orthorhombic CN3Ti4 [Pmmm] / DFT (PBE) / density of states within about 0.4 eV of the Fermi level: 0.377 states/eV per atom
D023 ZrAl3 [I4/mmm] / rev-vdW-DF2 / density of states within about 0.4 eV of the Fermi level: 0.266 states/eV per atom
TiWO4 [Pc] / DFT (r2SCAN) / density of states within about 0.4 eV of the Fermi level: 0.479 states/eV per atom
triclinic Ge3Si5Sn6 [P1], Bi dopant on a Sn site (site 5 of 6), 1 in 12 / DFT (PBEsol) (remark: doubtful) / density of states within about 0.4 eV of the Fermi level: 0.166 states/eV per atom